Compound & Space group & Case & Functional & Remark & Result \\
\hline
(1 0 0) EuIr$_{2}$Si$_{2}$ surface & I4/mmm & 6.1 Å thick layer & PBEsol & - & work function 4.23 eV \\
HfTa2C2 & Immm & neutral Ta vacancy, 35-atom cell & HSE03 & - & density of electronic states g(E) within roughly 0.4 eV on either side of the Fermi level 0.293 states/eV per atom \\
Lu$_{3}$InS$_{6}$ & R-3 & - & MACE-MPA-0 (machine-learned potential) & - & mean atomic volume 24.0 Å3/atom \\
(1 0 0) MgAc$_{2}$O$_{4}$ surface & I4/mmm & 3.9 Å thick layer & HSE06 & - & E$_{vac}$ − E$_{VBM}$ 4.91 eV \\
Fe$_{2}$CoNiPt$_{2}$ & Amm2 & - & GAM & - & magnetic moment 1.58 Bohr magnetons per atom \\
calcium titanate-type magnesium aluminate & - & $\mathrm{H_{O}}$ (next to 4 Al), 1 out of 40 & PBEsol & - & substitutional energy 7.44 eV \\
Ti$_{2}$InN & P6$_{3}$/mmc & $\mathrm{Mg_{Ti}}$, 1 out of 16 & SevenNet-0 (machine-learned potential) & - & substitutional energy 1.60 eV \\
Ti$_{3}$C$_{2}$As & P6$_{3}$/mmc & $\mathrm{V_{Ti}}^{0}$ (6-fold site), 48-atom host supercell, chemical potentials taken from the elemental phases & r2SCAN+D3(BJ) & doubtful: it includes the strain energy of another functional's geometry & energy of formation 7.53 eV \\
HfCoPtIn & R3m & $\mathrm{Hf_{Co}}^{0}$, 32-atom host supercell, chemical potentials taken from the elemental phases & r2SCAN & doubtful: it includes the strain energy of another functional's geometry & energy of formation 2.20 eV \\
(1 0 0) Pb$_{2}$SnS$_{3}$ surface & Imm2 & 8.3 Å thick layer & sX-LDA & - & calculated band gap 1.37 eV \\
(1 0 0) uranium oxysulfide surface & P4/nmm & 7.5 Å thick layer & r2SCAN & - & magnetic moment 0.67 Bohr magnetons per atom \\
Ti2FeIr & Fm-3m & neutral Ti-on-Fe antisite, 32-atom cell, from the pure elements & PBEsol & - & energy of formation 0.33 eV \\
Ca2Zn4Ga3Si & P-4m2 & Al substituting for Zn (site 3 of 3), 1 in 12 & HSE06 & - & substitutional energy -0.01 eV \\
ScNi$_{2}$Zn & P4/mmm & $\mathrm{Zn_{Ni}}^{0}$, 32-atom host supercell, chemical potentials taken from the elemental phases & MACE-MPA-0 (machine-learned potential) & - & energy of formation 0.57 eV \\
Ni$_{4}$ZnO$_{5}$ & - & film, in (001) orientation,, ≈7-Å-thick layer, film plane {110} in the underlying cubic frame, outermost Ni exchanged for Mn & PBEsol+SOC & - & magnetic moment 1.35 Bohr magnetons per atom \\
Co2Cu2Ni3 & P-1 & - & r2SCAN & - & calculated band gap 0.00 eV \\
AgCrTiS$_{4}$ & P2 & $\mathrm{Cr_{Ti}}^{0}$ (site 1 of 2), cell size N$_{atoms}$ = 28 & r2SCAN & doubtful: the moment doesn't fit the electron count, so bands are partly filled on this k-mesh & total spin magnetic moment of the cell 14.15 μ_B; largest atomic spin magnetic moment 2.846 μ_B \\
rock-salt InAs & Fm-3m & Se substituting for As, 1 in 16 & r2SCAN+SOC & doubtful & density of electronic states g(E) within roughly 0.4 eV on either side of the Fermi level 0.494 states/eV per atom \\
(1 0 0) IrPdZnSn surface & I-4m2 & 6.2 Å thick layer & HSE06 & - & work function 4.47 eV \\
(0 0 1) AuSn$_{2}$ surface & C2/c & 4.3 Å thick layer & HSE06 & - & density of electronic states g(E) within roughly 0.2 eV on either side of the Fermi level 0.363 states/eV per atom \\
GeSi8C3 & Pmm2 & neutral C vacancy (next to 2 C), 48-atom cell, from the pure elements & PBEsol & doubtful & energy of formation 1.23 eV \\
Li$_{5}$CuO$_{4}$ & C2/m & $\mathrm{Li_{Cu}}^{0}$, cell size N$_{atoms}$ = 40 & r2SCAN & - & total spin magnetic moment of the cell 2 μ_B; largest atomic spin magnetic moment 0.437 μ_B \\
La$_{2}$AsTe & P4/mmm & - & r2SCAN & - & E$_{f}$ -1.84 eV per atom \\
Ba$_{2}$MgAl$_{7}$ & P-4m2 & - & HSEsol+SOC & - & density of electronic states g(E) within roughly 0.4 eV on either side of the Fermi level 0.237 states/eV per atom \\